According to r²SCAN, Sr2Au4Zn5 in Fmmm has an atomic volume of 21 A^3/atom.